monoclinic Li₅TaSe₅ [C2/m] by MACE-MPA-0 (machine-learned potential) -> compression modulus 33 GPa
AgCuSnBi [P3m1] by LAK -> average DOS within approximately ±0.2 eV of the Fermi level 0.342 states/eV per atom, Fermi velocity averaged over the Fermi surface 9.141 10⁵ m/s